1. tetragonal LaPd4Sn2 in I4/mcm, No. 140: WC (remark: doubtful: it includes the strain energy of another functional's geometry) energy of formation -0.73 eV/atom
2. NbAs2 in C2/m, (100) surface, 16.3 Å film: DFT-LDA (remark: doubtful) work function 5.04 eV
3. orthorhombic HBiSe2O6 in Cmc21, No. 36: r2SCAN+D3(BJ) (remark: doubtful: this method may have relaxed the cell to another structure than the given one) hole mass (harmonic mean over directions) 1.935 m_e
4. orthorhombic CsRbH2 in Cmmm, No. 65, neutral Cs antisite on the Rb site, under +1.2% of biaxial strain in the (110) plane, 32-atom cell: DFT-LDA computed widest gap near the Fermi level 2.200 eV, computed gap between filled and empty levels 2.200 eV
5. trigonal RbMgCrBr6 (11-20) surface in P312, No. 149, 13.3 Å film: r²SCAN ionization energy 6.94 eV
6. tetragonal Mo8Ru in I4/mmm, No. 139: optB88-vdW density of states within about 0.4 eV of the Fermi level 0.880 states/eV per atom
7. HfIrSn, (110)-oriented film, about 9 Å thick, with Pt for the outermost Ir: GGA-PBEsol work function 4.39 eV
8. trigonal TaW3MoN5 in P3m1, No. 156, Cl substitutional on N (site 1 of 5), 1 in 20: r²SCAN substitution energy 5.29 eV
9. Cd3ZnSn2O8 in Imm2: r²SCAN lattice constant a 6.314 Å, lattice constant b 6.429 Å, lattice constant c 9.268 Å
10. monoclinic LuBiO4 in P21/c, No. 14: SevenNet-0 (machine-learned potential) energy of formation -2.07 eV/atom
11. rhombohedral NaNdSe2 in R-3m, No. 166: SevenNet-l3i5 (machine-learned potential) volume 27.9 Å³/atom
12. Cu3Au-type NbIr3, Cd substitutional on Ir, 1 in 24: optPBE-vdW substitution energy 2.11 eV